Calculations on KAgGaAlO4 in No. 4 with r2SCAN+rVV10 yield an incompressibility of 77 GPa. Calculations on Hf4Zr6Rh9AuSn2Bi8 in No. 81 with r²SCAN yield an incompressibility of 133 GPa. Calculations on Y2HfN3 in Immm with r²SCAN yield an incompressibility of 203 GPa. With r²SCAN, we obtain for Be4B6O13 in No. 217 an incompressibility of 212 GPa. Calculations on ZrTiRu2Te2 in No. 115 with r²SCAN yield an incompressibility of 154 GPa. With r²SCAN, we obtain for Li2Cd3GeTe4S2 in No. 1 an incompressibility of 28 GPa. With r2SCAN+U, we obtain for Cu2FeAlO4 in No. 164 an incompressibility of 170 GPa. With r²SCAN, we obtain for NbZn2Ga in No. 131 an incompressibility of 140 GPa. Calculations on Mg2TiO3 in No. 194 with r²SCAN yield an incompressibility of 195 GPa. With GGA-PBEsol, we obtain for Ti2N in No. 60 an incompressibility of 213 GPa. With r²SCAN, we obtain for PtAuInBi in No. 187 an incompressibility of 99 GPa. With r2SCAN+rVV10, we obtain for Zn2InOF5 in No. 65 an incompressibility of 128 GPa.